- gaseous Sc(NMe2)2(OH)⁺, doublet, cation of: bis(dimethylamido)(hydroxo)scandium: ωB97X-D3(BJ) Hirshfeld charge on the Sc atom 0.83 e, least positive Hirshfeld charge on one dimethylamido ligand -0.02 e, most positive Hirshfeld charge on one dimethylamido ligand 0.40 e, Hirshfeld charge on the hydroxo ligand -0.21 e, Hirshfeld spin population on the Sc atom 0.04, lowest Hirshfeld spin population on one dimethylamido ligand 0.00
- gaseous ScCp2Br⁻, doublet, anion of: bromobis(cyclopentadienyl)scandium: ωB97X-D3(BJ) Hirshfeld charge on the Sc atom 0.22 e, Hirshfeld charge on each cyclopentadienyl ligand -0.40 e, Hirshfeld charge on the Br atom -0.42 e, Hirshfeld spin population on the Sc atom 0.74, Hirshfeld spin population on each cyclopentadienyl ligand 0.12, Hirshfeld spin population on the Br atom 0.01